Calculated properties

U3Si2C2 in I4/mmm by DFT (PBEsol) => average volume per atom 15 Å³/atom
LiOH in R3m by GW (G0W0@PBE) => theoretical energy band gap 7.8 eV
TaW3Pt2 in Cmmm by DFT-LDA => enthalpy of formation -0.2 eV per atom
wolframite-type GaTaO4 by MACE-MPA-0+D3(BJ) (machine-learned potential) (remark: without LO-TO splitting) => highest phonon wavenumber at q = 0 (without LO–TO splitting) 812 cm-1
Co2IrNi in P4/mmm by MACE-MPA-0 (machine-learned potential) (remark: without LO-TO splitting) => highest phonon wavenumber at q = 0 (without LO–TO splitting) 210 cm-1
C2HCl5 in Pnma, at 1.5 GPa by optB88-vdW => effective mass of electrons 2.22 m₀
Mg2CoPN4 in I-42m by r2SCAN meta-GGA => theoretical energy band gap 0.2 eV
HfTa2Pt2S10 in C2/m by rev-vdW-DF2 => near-Fermi-level density of states (DOS, window half-width ≈ 0.4 eV) 0.288 states/eV per atom